bare Ir(111), ordered monolayer of the thiol C11H25NS (R-SH → RS* + ½ H2, R = 11-aminoundecyl), 3.93 molecules per nm², 1 per cell by optB88-vdW on rev-vdW-DF2 geometries (remark: not checked against measurements; a thicker slab probably binds a little more strongly) => reaction energy per molecule (from the uncoated surface and the gas, negative if favourable) -3.06 eV
pristine (110) facet of Ta, ordered monolayer of the carboxylic acid C3H6O2 (R-COOH → RCOO* + ½ H2, R = ethyl), 5.21 molecules/nm², 2 per cell by rev-vdW-DF2 (remark: not checked against measurements; a carboxylate has bent over, and binds through its carbon too) => reaction energy per molecule (from the uncoated surface and the gas, negative if favourable) -3.29 eV, reaction energy per area (from the uncoated surface and the gas, negative if favourable) -17.2 eV/nm²
pristine (111) facet of Au, ordered monolayer of the alcohol C18H38O (R-OH → RO* + ½ H2, R = octadecyl), 5.49 molecules/nm², 2 per cell by BEEF-vdW on rev-vdW-DF2 geometries (remark: not checked against measurements; without the herringbone reconstruction) => reaction energy per molecule (from the uncoated surface and the gas, negative if favourable) 0.14 eV, work function of the uncoated surface 5.37 eV
pristine (111) facet of Al, ordered monolayer of the thiol C2H6S (R-SH → RS* + ½ H2, R = ethyl), 3.63 molecules/nm², 1 per cell by optB88-vdW on rev-vdW-DF2 geometries (remark: not checked against measurements; a thicker slab binds a little more weakly) => reaction energy per molecule (from the uncoated surface and the gas, negative if favourable) -1.38 eV
pristine RuAl(110), ordered monolayer of the thiol C6H5F9S (R-SH → RS* + ½ H2, R = 1H,1H,2H,2H-perfluorohexyl), 3.19 molecules/nm², 2 per cell by optB88-vdW on rev-vdW-DF2 geometries (remark: not checked against measurements; r2SCAN+rVV10's magnetism here may be an artefact) => reaction energy per molecule (from the uncoated surface and the gas, negative if favourable) -2.83 eV
pristine (111) facet of Ag, ordered monolayer of C6H6O (R-OH → RO* + ½ H2, R = phenyl), 4.63 molecules/nm², 2 per cell by r²SCAN+rVV10 on rev-vdW-DF2 geometries (remark: not checked against measurements) => reaction energy per molecule (from the uncoated surface and the gas, negative if favourable) -0.38 eV, work function of the uncoated surface 4.53 eV
bare tetragonal SrTiO3(001), TiO2-ended, ordered monolayer of the sulfonic acid C8H18O3S (R-SO3H → RSO3* + H*, R = octyl, H* on a surface anion), 4.95 molecules/nm², 3 per cell by rev-vdW-DF2 (remark: not checked against measurements) => reaction energy per molecule (from the uncoated surface and the gas, negative if favourable) -2.61 eV, reaction energy per area (from the uncoated surface and the gas, negative if favourable) -12.9 eV/nm²
pristine (10-10) surface of wurtzite ZnO, ordered monolayer of the amine C12H27N (R-NH2 → RNH2*, R = dodecyl), 3.98 molecules/nm², 2 per cell by BEEF-vdW on rev-vdW-DF2 geometries (remark: not checked against measurements) => reaction energy per molecule (from the uncoated surface and the gas, negative if favourable) -1.78 eV